harmonic transition-state theory on rev-vdW-DF2 gives the surface reaction Al(N(CH3)2)Br(ads) → AlBr(ads) + N(CH3)2(ads) on aluminum-terminated Al3Ta(110) (remark: this method missed its lab check on barriers; the surface itself rearranges) a log10 of the backward rate constant in s⁻¹ (300 °C, per site at unit coverages) of 8.9.